Relaxed structures from a DFT study of Ca on Ga's site next to S on N's site in GaN (P63mc)

They can include metastable forms and reference structures, such as a clean host or a free molecule. Learned potentials proposed many of the starting structures, and made any amorphous part.

A periodic cell (CaGa77N77S, charge +1, net moment 1 μB), relaxed in HSE06:
156
Lattice="11.1438 -2.7574 5.1846 -1.592 -8.2721 10.3692 6.3679 -5.5148 -10.3692" pbc="T T T"
N 7.992 -6.487 -8.416
Ga 6.372 -7.352 -7.769
N 9.54 -7.363 -5.829
N 12.678 -7.367 -5.837
N 6.364 -7.339 -5.826
N 4.742 -4.616 -5.78
Ga 6.388 -9.18 -5.204
Ga 4.769 -6.458 -5.153
Ga 7.957 -6.451 -5.162
Ga 11.103 -6.429 -5.184
N 6.408 -9.165 -3.266
N 6.367 -3.681 -3.259
N 9.556 -9.189 -3.23
N 12.726 -9.194 -3.232
N 15.88 -9.245 -3.225
N 4.777 -6.445 -3.216
N 7.961 -6.429 -3.225
N 11.114 -6.43 -3.237
N 3.185 -3.685 -3.219
Ga 14.285 -10.159 -2.583
Ga 7.967 -10.108 -2.591
Ga 11.135 -10.117 -2.589
Ga 4.788 -9.98 -2.643
Ga 9.538 -7.356 -2.583
Ga 12.667 -7.362 -2.579
Ga 6.379 -7.342 -2.577
Ga 4.783 -4.601 -2.597
Ga 7.959 -4.589 -2.607
Ga 15.681 -7.486 -2.493
N 4.785 -9.822 -0.739
N 7.968 -4.582 -0.657
N 11.154 -4.605 -0.653
Ca 4.706 -11.993 -0.601
N 7.965 -10.112 -0.635
N 11.149 -10.105 -0.637
N 14.322 -10.108 -0.641
N 9.559 -7.352 -0.634
N 12.73 -7.352 -0.634
N 3.154 -7.291 -0.634
N 6.405 -7.304 -0.635
N 4.795 -4.603 -0.648
N 3.222 -1.89 -0.638
Ga 8.019 -11.964 -0.011
Ga 11.178 -11.94 0.003
Ga 14.327 -11.944 -0.015
Ga 9.555 -9.191 0.002
Ga 12.732 -9.188 0.007
Ga 3.192 -9.124 -0.007
Ga 6.386 -9.143 -0.009
Ga 4.787 -6.433 -0.011
Ga 7.981 -6.411 -0.005
Ga 11.142 -6.435 0.007
Ga 14.306 -6.427 0.03
Ga 3.204 -3.704 -0.006
Ga 6.374 -3.678 -0.012
Ga 9.561 -3.692 -0.043
Ga 1.652 -0.947 -0.009
N 9.548 -14.705 1.947
S 4.764 -11.957 1.926
N 14.308 -11.92 1.923
N 4.783 -6.435 1.949
N 7.98 -6.424 1.949
N 3.197 -3.703 1.946
N 6.373 -3.678 1.947
N 9.551 -3.717 1.91
N 8.027 -11.949 1.957
N 11.175 -11.937 1.958
N 9.555 -9.19 1.957
N 12.731 -9.178 1.955
N 3.156 -9.133 1.954
N 6.401 -9.144 1.957
N 1.568 -6.412 1.958
N 11.145 -6.432 1.958
Ga 9.611 -12.868 2.594
Ga 12.752 -12.858 2.587
Ga 7.969 -10.107 2.599
Ga 11.148 -10.101 2.594
Ga 14.315 -10.091 2.604
Ga 9.559 -7.354 2.593
Ga 3.163 -7.299 2.588
Ga 6.394 -7.314 2.591
Ga 12.733 -7.348 2.6
Ga 1.589 -4.581 2.584
Ga 4.785 -4.605 2.588
Ga 7.955 -4.605 2.58
Ga 11.152 -4.598 2.583
Ga 3.212 -1.886 2.588
Ga 6.348 -1.844 2.574
Ga 6.603 -12.999 2.675
Ga 4.777 -9.844 2.677
N 13.928 -15.848 4.395
N 1.603 -10.115 4.545
N 11.141 -10.105 4.549
N 6.363 -7.362 4.546
N 9.555 -7.351 4.549
N 3.187 -7.349 4.537
N 12.727 -7.334 4.55
N 1.599 -4.586 4.53
N 4.769 -4.603 4.541
N 7.919 -4.638 4.537
N 11.145 -4.574 4.548
N 6.403 -12.881 4.583
N 9.565 -12.865 4.552
N 12.753 -12.867 4.552
N 4.774 -10.08 4.584
N 7.961 -10.108 4.553
Ga 12.605 -14.673 5.213
Ga 4.775 -11.951 5.153
Ga 7.984 -11.934 5.211
Ga 11.151 -11.932 5.19
Ga 3.168 -9.174 5.209
Ga 6.383 -9.189 5.212
Ga 9.554 -9.189 5.19
Ga 12.716 -9.163 5.19
Ga 7.951 -6.471 5.189
Ga 1.607 -6.419 5.164
Ga 4.775 -6.437 5.183
Ga 11.145 -6.428 5.187
Ga 9.51 -3.796 5.211
Ga 3.185 -3.683 5.188
Ga 6.345 -3.689 5.185
N 12.663 -14.705 7.147
N 11.148 -11.943 7.143
N 3.18 -9.187 7.149
N 9.552 -9.189 7.145
N 7.957 -6.461 7.139
N 1.634 -6.416 7.102
N 4.786 -6.433 7.131
N 11.136 -6.423 7.14
N 7.968 -11.937 7.155
N 6.373 -9.2 7.156
Ga 0.117 -7.413 7.724
Ga 9.555 -12.868 7.771
Ga 12.737 -12.854 7.787
Ga 1.602 -10.126 7.788
Ga 4.771 -10.121 7.764
Ga 7.97 -10.103 7.796
Ga 11.137 -10.104 7.788
Ga 6.362 -7.362 7.773
Ga 9.557 -7.358 7.787
Ga 3.205 -7.349 7.786
N 0.259 -7.491 9.627
N 4.78 -10.12 9.714
N 3.256 -7.353 9.732
N 9.563 -7.353 9.749
N 6.385 -7.347 9.716
N 7.975 -10.1 9.761
N 11.145 -10.106 9.751
Ga 11.147 -11.961 10.35
Ga 6.351 -9.18 10.326
Ga 3.193 -9.192 10.354
Ga 9.566 -9.182 10.405
N 11.154 -11.988 12.289
N 6.325 -9.171 12.28
N 9.55 -9.192 12.426
Ga 7.873 -10.158 12.779

A periodic cell (CaGa77N77S), relaxed in HSE06:
156
Lattice="11.1438 -2.7574 5.1846 -1.592 -8.2721 10.3692 6.3679 -5.5148 -10.3692" pbc="T T T"
N 7.988 -6.492 -8.42
Ga 6.357 -7.349 -7.784
N 9.526 -7.365 -5.83
N 12.652 -7.361 -5.831
N 6.355 -7.341 -5.834
N 4.736 -4.619 -5.786
Ga 6.382 -9.181 -5.209
Ga 4.761 -6.46 -5.161
Ga 7.949 -6.456 -5.165
Ga 11.102 -6.436 -5.188
N 6.406 -9.163 -3.272
N 6.362 -3.683 -3.263
N 9.551 -9.191 -3.232
N 12.721 -9.197 -3.237
N 15.874 -9.247 -3.238
N 4.771 -6.447 -3.22
N 7.955 -6.43 -3.226
N 11.104 -6.431 -3.237
N 3.181 -3.688 -3.223
Ga 14.287 -10.159 -2.599
Ga 7.961 -10.112 -2.596
Ga 11.134 -10.118 -2.595
Ga 4.782 -9.988 -2.65
Ga 9.533 -7.357 -2.585
Ga 12.668 -7.36 -2.594
Ga 6.373 -7.344 -2.579
Ga 4.779 -4.603 -2.6
Ga 7.956 -4.589 -2.607
Ga 15.673 -7.491 -2.51
N 4.777 -9.77 -0.756
N 7.968 -4.578 -0.659
N 11.147 -4.605 -0.655
Ca 4.777 -11.951 -0.571
N 7.957 -10.117 -0.637
N 11.145 -10.109 -0.641
N 14.315 -10.111 -0.649
N 9.554 -7.355 -0.636
N 12.724 -7.353 -0.641
N 3.142 -7.284 -0.636
N 6.408 -7.293 -0.637
N 4.794 -4.607 -0.65
N 3.224 -1.903 -0.639
Ga 8.026 -11.977 -0.016
Ga 11.182 -11.944 0.002
Ga 14.324 -11.947 -0.02
Ga 9.549 -9.195 -0.001
Ga 12.728 -9.189 0
Ga 3.175 -9.126 -0.017
Ga 6.381 -9.132 -0.014
Ga 4.781 -6.437 -0.013
Ga 7.981 -6.403 -0.003
Ga 11.138 -6.435 0.003
Ga 14.302 -6.43 0.023
Ga 3.2 -3.713 -0.008
Ga 6.374 -3.679 -0.007
Ga 1.643 -0.961 -0.019
N 9.546 -14.71 1.945
N 14.302 -11.92 1.916
N 12.726 -9.18 1.95
N 3.15 -9.135 1.95
N 4.779 -6.437 1.948
N 7.977 -6.422 1.948
N 3.194 -3.708 1.945
N 6.371 -3.68 1.948
N 9.55 -3.713 1.91
S 4.77 -11.953 1.955
N 8.028 -11.952 1.954
N 11.173 -11.939 1.956
N 9.551 -9.192 1.954
N 6.399 -9.142 1.954
N 1.561 -6.414 1.956
N 11.141 -6.435 1.954
Ga 9.611 -12.874 2.593
Ga 12.751 -12.869 2.591
Ga 7.964 -10.111 2.595
Ga 11.144 -10.105 2.593
Ga 14.31 -10.096 2.602
Ga 9.554 -7.354 2.592
Ga 3.157 -7.302 2.584
Ga 6.393 -7.311 2.592
Ga 12.727 -7.35 2.598
Ga 1.582 -4.582 2.581
Ga 4.785 -4.605 2.589
Ga 7.961 -4.598 2.597
Ga 11.142 -4.595 2.586
Ga 3.208 -1.889 2.587
Ga 6.354 -1.843 2.59
Ga 6.603 -13.005 2.674
Ga 4.773 -9.841 2.676
N 14.027 -15.791 4.422
N 9.555 -12.867 4.549
N 12.742 -12.872 4.55
N 1.599 -10.119 4.537
N 7.954 -10.113 4.549
N 11.133 -10.112 4.547
N 3.182 -7.352 4.534
N 6.356 -7.371 4.545
N 9.549 -7.36 4.546
N 12.718 -7.335 4.548
N 7.914 -4.66 4.544
N 1.594 -4.589 4.526
N 4.764 -4.607 4.54
N 11.137 -4.582 4.545
N 6.4 -12.885 4.585
N 4.768 -10.08 4.586
Ga 4.769 -11.955 5.146
Ga 12.666 -14.733 5.164
Ga 7.98 -11.938 5.209
Ga 11.151 -11.949 5.185
Ga 3.161 -9.177 5.206
Ga 6.377 -9.192 5.211
Ga 9.549 -9.193 5.186
Ga 12.704 -9.163 5.187
Ga 7.946 -6.467 5.186
Ga 1.6 -6.421 5.161
Ga 4.773 -6.439 5.18
Ga 11.131 -6.42 5.182
Ga 3.182 -3.684 5.184
Ga 6.354 -3.684 5.171
Ga 9.493 -3.712 5.164
N 12.658 -14.711 7.134
N 11.141 -11.946 7.141
N 3.175 -9.191 7.147
N 9.548 -9.193 7.14
N 7.953 -6.468 7.139
N 1.634 -6.418 7.097
N 4.783 -6.438 7.129
N 11.131 -6.427 7.138
N 7.963 -11.937 7.151
N 6.369 -9.204 7.153
Ga 0.107 -7.415 7.716
Ga 9.549 -12.871 7.77
Ga 12.731 -12.869 7.771
Ga 1.595 -10.128 7.788
Ga 4.768 -10.124 7.765
Ga 7.967 -10.105 7.797
Ga 11.131 -10.109 7.787
Ga 3.201 -7.352 7.784
Ga 6.359 -7.366 7.773
Ga 9.552 -7.363 7.786
N 0.299 -7.525 9.61
N 4.781 -10.122 9.713
N 11.139 -10.109 9.748
N 3.266 -7.358 9.73
N 6.385 -7.354 9.714
N 9.56 -7.358 9.746
N 7.975 -10.1 9.752
Ga 7.967 -11.954 10.342
Ga 11.143 -11.965 10.345
Ga 6.356 -9.187 10.342
Ga 3.192 -9.199 10.354
Ga 9.557 -9.188 10.423
N 11.151 -11.995 12.282
N 6.327 -9.174 12.28
N 9.556 -9.189 12.421
Ga 7.858 -10.166 12.898
